Computed values

With r2SCAN-L, we obtain for Ta5NbRh2 (P-4m2) a heat of formation of -0.30 eV/atom. With AM05, we obtain for orthorhombic NiTaTi (Fmmm, #69) (remark: doubtful: it includes the strain energy of another functional's geometry) a heat of formation of -0.26 eV/atom. Calculations on ZrAuIn (Cmcm) with HSE (remark: doubtful: it includes the strain energy of another functional's geometry) yield a heat of formation of -0.47 eV/atom. Calculations on hexagonal CrP$_{2}$ (P-6m2, #187) with GGA-PBEsol yield a heat of formation of -0.45 eV/atom. Experiment gives AuZn (Pm-3m) a formation enthalpy of -46.1 kJ/mol (298 K). With PBEsol+D3(BJ), we obtain for orthorhombic AuZn (Pmma, #51) (remark: doubtful) a heat of formation of -0.23 eV/atom. Calculations on KRhF6 (R-3) with mBEEF yield a heat of formation of -2.05 eV/atom. With PET-OMAD-S (machine-learned potential), we obtain for cubic Cu$_{2}$MgTi (Fm-3m, #225) a heat of formation of -0.10 eV/atom. With HSE, we obtain for trigonal Al$_{2}$Au$_{3}$PdZr$_{2}$ (P3m1, #156) a heat of formation of -0.72 eV/atom.